Computed values

a film of V3Nb on a-ZrO2 was studied in r2SCAN meta-GGA (remark: a learned potential made the glass; this method failed a lab check: effective work function on HfO₂), where its effective metal work function equals 3.79 eV.

a film of Nb3Cu on a-Al2O3 was studied in r2SCAN meta-GGA (remark: a learned potential made the glass; this method failed a lab check: effective work function on HfO₂), where its effective metal work function equals 3.89 eV.

Within r2SCAN meta-GGA, a film of Ir3Mo on a-SiO2 (remark: a learned potential made the glass) is found to have an effective metal work function of 4.71 eV, a work function of the separated electrode of 4.81 eV and an unrelaxed interfacial separation energy per unit area of 0.969 J m-2.

Within r2SCAN meta-GGA, FeRu on amorphous HfO2 (remark: a learned potential made the glass; this method failed a lab check: effective work function on HfO₂) is found to have an effective metal work function of 4.32 eV.

a film of HfPd on a-Al2O3 was studied in r2SCAN meta-GGA (remark: a learned potential made the glass; this method failed a lab check: effective work function on HfO₂), where its effective metal work function equals 3.81 eV.

Within r2SCAN meta-GGA, a film of Sb on a-SiO2 (remark: a learned potential made the glass) is found to have an effective metal work function of 4.09 eV, a work function of the separated electrode of 4.20 eV and an unrelaxed interfacial separation energy per unit area of 0.027 J m-2.

Within r2SCAN meta-GGA, a film of TiTl on a-HfO2 (remark: a learned potential made the glass; this method failed a lab check: effective work function on HfO₂) is found to have an effective metal work function of 3.72 eV.

Within r2SCAN meta-GGA, a film of NbW on a-HfSiO4 (remark: a learned potential made the glass; this method failed a lab check: effective work function on HfO₂) is found to have an effective metal work function of 4.17 eV.

Within r2SCAN meta-GGA, a film of ReTa on a-HfO2 (remark: a learned potential made the glass; this method failed a lab check: effective work function on HfO₂) is found to have an effective metal work function of 3.83 eV.

a film of Sn3Ru on a-ZrO2 was studied in r2SCAN meta-GGA (remark: a learned potential made the glass; this method failed a lab check: effective work function on HfO₂), where its effective metal work function equals 4.27 eV.

a film of NbSn on a-HfO2 was studied in r2SCAN meta-GGA (remark: a learned potential made the glass; this method failed a lab check: effective work function on HfO₂), where its effective metal work function equals 4.29 eV.

a film of AgSi on a-Al2O3 was studied in r2SCAN meta-GGA (remark: a learned potential made the glass; this method failed a lab check: effective work function on HfO₂), where its effective metal work function equals 4.13 eV.

Within r2SCAN meta-GGA, a film of Mg3Ru on a-HfO2 (remark: a learned potential made the glass; this method failed a lab check: effective work function on HfO₂) is found to have an effective metal work function of 3.22 eV.

a film of CdPb on a-HfO2 was studied in r2SCAN meta-GGA (remark: a learned potential made the glass; this method failed a lab check: effective work function on HfO₂), where its effective metal work function equals 3.94 eV.

a film of CaIr on a-SiO2 was studied in r2SCAN meta-GGA (remark: a learned potential made the glass), where its effective metal work function equals 3.04 eV, its work function of the separated electrode equals 2.63 eV and its unrelaxed interfacial separation energy per unit area equals 2.03 J m-2.

Within r2SCAN meta-GGA, a film of PtSi on a-Al2O3 (remark: a learned potential made the glass; this method failed a lab check: effective work function on HfO₂) is found to have an effective metal work function of 4.49 eV.

a film of Hf3Rh on a-HfO2 was studied in r2SCAN meta-GGA (remark: a learned potential made the glass; this method failed a lab check: effective work function on HfO₂), where its effective metal work function equals 3.43 eV.

a film of MgNi on a-HfSiO4 was studied in r2SCAN meta-GGA (remark: a learned potential made the glass; this method failed a lab check: effective work function on HfO₂), where its effective metal work function equals 3.76 eV.

a film of Cr3Hf on a-HfO2 was studied in r2SCAN meta-GGA (remark: a learned potential made the glass; this method failed a lab check: effective work function on HfO₂), where its effective metal work function equals 3.72 eV.

a film of NbW on a-SiO2 was studied in r2SCAN meta-GGA (remark: a learned potential made the glass), where its effective metal work function equals 3.80 eV, its work function of the separated electrode equals 3.72 eV and its unrelaxed interfacial separation energy per unit area equals 2.21 J m-2.

Within r2SCAN meta-GGA, a film of Hf3Tl on a-SiO2 (remark: a learned potential made the glass) is found to have an effective metal work function of 3.90 eV, a work function of the separated electrode of 3.90 eV and an unrelaxed interfacial separation energy per unit area of 1.39 J m-2.

a film of InPt on a-ZrO2 was studied in r2SCAN meta-GGA (remark: a learned potential made the glass; this method failed a lab check: effective work function on HfO₂), where its effective metal work function equals 4.25 eV.

a film of Bi3Nb on a-Al2O3 was studied in r2SCAN meta-GGA (remark: a learned potential made the glass; this method failed a lab check: effective work function on HfO₂), where its effective metal work function equals 4.21 eV.

a film of Ta on a-SiO2 was studied in r2SCAN meta-GGA (remark: a learned potential made the glass), where its effective metal work function equals 4.03 eV, its work function of the separated electrode equals 3.79 eV and its unrelaxed interfacial separation energy per unit area equals 2.97 J m-2.

Within r2SCAN meta-GGA, a film of OsPt on a-SiO2 (remark: a learned potential made the glass) is found to have an effective metal work function of 4.72 eV, a work function of the separated electrode of 5.15 eV and an unrelaxed interfacial separation energy per unit area of 0.303 J m-2.

Within r2SCAN meta-GGA, CoSr on amorphous Al2O3 (remark: a learned potential made the glass; this method failed a lab check: effective work function on HfO₂) is found to have an effective metal work function of 3.26 eV.

Cd3W on amorphous Al2O3 was studied in r2SCAN meta-GGA (remark: a learned potential made the glass; this method failed a lab check: effective work function on HfO₂), where its effective metal work function equals 3.82 eV.

Within r2SCAN meta-GGA, a film of Ti3Be on a-SiO2 (remark: a learned potential made the glass) is found to have an effective metal work function of 3.66 eV, a work function of the separated electrode of 3.46 eV and an unrelaxed interfacial separation energy per unit area of 3.31 J m-2.

Within r2SCAN meta-GGA, a film of Ir3Ti on a-ZrO2 (remark: a learned potential made the glass; this method failed a lab check: effective work function on HfO₂) is found to have an effective metal work function of 4.62 eV.

Within r2SCAN meta-GGA, a film of Zr3W on a-Al2O3 (remark: a learned potential made the glass; this method failed a lab check: effective work function on HfO₂) is found to have an effective metal work function of 3.53 eV.

Within r2SCAN meta-GGA, Ga3Be on amorphous ZrO2 (remark: a learned potential made the glass; this method failed a lab check: effective work function on HfO₂) is found to have an effective metal work function of 3.92 eV.

Au3Fe on amorphous SiO2 was studied in r2SCAN meta-GGA (remark: a learned potential made the glass), where its effective metal work function equals 4.88 eV, its work function of the separated electrode equals 5.12 eV and its unrelaxed interfacial separation energy per unit area equals 0.078 J m-2.